Calculated properties

H interstitial in an amorphous In-Zn mixed oxide (In:Zn = 1:2 by moles of metal) / HISS (remark: a learned potential made the glass; leaves out levels buried in the valence band; some of its traps are shallow in r2SCAN, and may ionise in a larger cell) / standard deviation over sites of the filled Kohn-Sham level of H (charge -1) 0.30 eV
interstitial H in amorphous Ga-Zn oxide (Ga:Zn = 1:2) / HSE06 (relaxed in HSE06) (remark: a learned potential made the glass; probably too shallow; leaves out levels buried in the valence band) / standard deviation over sites of the filled Kohn-Sham level of H (charge -1) 0.24 eV
H_i in a-In-Ga-Zn-O (In:Ga:Zn = 3:1:1) / HSE06 (relaxed in HSE06) (remark: a learned potential made the glass; probably too shallow; leaves out levels buried in the valence band) / standard deviation over sites of the filled Kohn-Sham level of H (charge -1) 0.18 eV
H interstitial in an amorphous Ga-Zn mixed oxide (Ga:Zn = 2:1 by moles of metal) / HISS (remark: a learned potential made the glass; leaves out levels buried in the valence band) / standard deviation over sites of the filled Kohn-Sham level of H (charge -1) 0.34 eV